Computed values

| crystal | case | method | remark | IIR per cell (E ⊥ surface) [km/mol] |
|---|---|---|---|---|
| bare Ru(0001) | band of the C-H stretch of CH bonded to two C and Ru (4 modes per cell) at the reacting site after the step C5H5* → C5H4* + H* (earlier: Cp is adsorbed alone), 1.0 nm² cell | PBEsol | not checked against measurements; the product may have lower forms | 0.1 |
| Si(100)-(2×1)-H phase with all dimers doubly occupied as H–Si–Si–H | band of the skeletal bend at Si bonded to C, two O and Si (mixed with the Si-Si stretch of Si bonded to C, two O and Si; the highest in wavenumber of 3 such; one mode per cell) at the reacting site after the step Si-H* + SiPh(OMe)3 → Si-SiPh(OMe)2* + MeOH, in-plane cell area of 1.2 nm² | PBEsol | not checked against measurements; the product may have lower forms | 48 |
| α-cristobalite SiO₂(101) surface with 4.9 single silanol groups per nm² | band of the O-H stretch of OH bonded to Si (one mode per cell) at the reacting site after the step Al-O-H* + HfCl4 → Al-O-HfCl3* + HCl (earlier: AlMe3 monomer binds at O-H and loses Me as CH4, then H2O replaces the grafted group's Me with OH, releasing CH4 (twice)), in-plane cell area of 1.6 nm² | PBEsol | not checked against measurements; the product may have lower forms | 3.4 |
| NH₂/NH-terminated β-Si₃N₄(0001) (6.0 NH₂ nm⁻², 6.0 NH nm⁻²) | band of the scissor of NH2 bonded to Hf (mixed with the scissor of NH2 bonded to Hf and Si; 3 modes per cell) at the reacting site before the step N-H* + N-Hf(NH2)3* → (N)2Hf(NH2)2* + NH3 (earlier: HfCl4 binds at N-H and loses Cl as HCl, then NH3 replaces the grafted group's Cl with NH2, releasing HCl (three times)), in-plane cell area of 1.5 nm² | rev-vdW-DF2 | not checked against measurements | 23 |